Calculations on a Cd substitutional on Al (site 2 of 2) in Al<sub>5</sub>GaN<sub>6</sub> (P31m) (with 6.67% cadmium) with RPBE (remark: doubtful) yield a net spin moment of the cell of 0.990 μB.
With r²SCAN, we obtain for Si substituting for N (site 6 of 6) in In2GaAl3N6 (P3m1) (1 in 18) a net spin moment of the cell of 1 μB and a largest spin moment on one atom of 0.229 μB.
With PBE, we obtain for a neutral Mo vacancy in WMoSSe3 (P3m1) (24-atom cell) (remark: doubtful) a net spin moment of the cell of 0.377 μB and a largest spin moment on one atom of 0.066 μB.
With LDA, we obtain for a Si substitutional on P in ordered InAs<sub>0.75</sub>P<sub>0.25</sub> (P-43m) (1 out of 4) (remark: doubtful) a net spin moment of the cell of 0.000 μB and a largest spin moment on one atom of 0.000 μB.
With r2SCAN+D3(BJ), we obtain for a S substitutional on Cl in CsKHCl (P4mm) (1 out of 8) (remark: doubtful) a net spin moment of the cell of 0.349 μB and a largest spin moment on one atom of 0.169 μB.
Calculations on a Nb substitutional on Sn in SnGeSiN<sub>4</sub> (Cc) (1 out of 4) with PBE yield a net spin moment of the cell of 0.926 μB and a largest spin moment on one atom of 0.440 μB.
Calculations on a Ga substitutional on Ge in ordered Ge<sub>0.1</sub>Si<sub>0.9</sub> (R3m) (1 out of 4) with r²SCAN (remark: doubtful) yield a net spin moment of the cell of 0.484 μB and a largest spin moment on one atom of 0.049 μB.
Calculations on a neutral Y vacancy in YAl<sub>3</sub>O<sub>6</sub> (R3) (periodic cell with 40 atoms) with revPBE yield a net spin moment of the cell of 3 μB and a largest spin moment on one atom of 0.512 μB.
Calculations on Co substituting for Fe in pyrite FeS2 (Pa-3) (1 in 8) with RPBE (remark: doubtful) yield a net spin moment of the cell of 0.294 μB and a largest spin moment on one atom of 0.159 μB.
Calculations on a Cr substitutional on Ge in ordered Sn<sub>0.5</sub>Ge<sub>0.5</sub>O<sub>2</sub> (Cmmm) (1 out of 4) with PBE+U yield a net spin moment of the cell of 2 μB and a largest spin moment on one atom of 2.230 μB.
Calculations on a P substitutional on S in dilithium sulfide (Li<sub>2</sub>S) (Immm) ((110)-oriented, in-plane biaxial strain of +3.6%, 1 of 8 sites doped) with PBE yield a net spin moment of the cell of 1 μB and a largest spin moment on one atom of 0.246 μB.
With PBE+D3(BJ), we obtain for a neutral Mo vacancy in W3MoS8 (P-6m2) (48-atom cell) (remark: doubtful: the moment doesn't fit the electron count, so bands are partly filled on this k-mesh) a net spin moment of the cell of 1.763 μB and a largest spin moment on one atom of 0.239 μB.
Calculations on a Pb substitutional on Li in LiCNS (P6<sub>3</sub>mc) (1 out of 8) with PBE (remark: doubtful) yield a net spin moment of the cell of 0.111 μB and a largest spin moment on one atom of 0.008 μB.
With r²SCAN, we obtain for Zr substituting for Y (site 2 of 2) in Y2TaNbO8 (C2) (1 in 4) a net spin moment of the cell of 0.999 μB and a largest spin moment on one atom of 0.719 μB.
With PBE, we obtain for a neutral Ti interstitial in ZrTi3O8 (Pm) (24-atom cell) a net spin moment of the cell of 1.998 μB and a largest spin moment on one atom of 1.123 μB.
With mBJ, we obtain for a neutral Ge vacancy (site 2 of 2) in SnGe<sub>2</sub>SiO<sub>8</sub> (P2) (periodic cell with 24 atoms) a net spin moment of the cell of 4 μB and a largest spin moment on one atom of 0.786 μB.